Simulation summary

InF$_{3}$ (01$\bar{1}$2), reaction In* + 3 F* + 2 SiH4(g) → In vacancy + InH2F(g) + 2 SiH3F(g) at a top In atom (originally bonded to 6 F), surface area of 1.17 nm² per cell | RPBE//r2SCAN+rVV10 (remark: r2SCAN+rVV10 missed its lab check on which materials etch) | overall ΔE per removed atom: 1.85 eV
F_O in low-density a-InGaZnO$_{4}$ (5.24 g/cm³), fluoride-type F with nearest neighbors Ga and Zn at 1.88 and 2.05 Å, defect in the +1 state | DFT-r2SCAN (remark: a learned potential made the glass) | harmonic wavenumber of the highest localised defect vibration (host immobilised): 433 cm-1 | Bader charge on that F atom: -0.78 e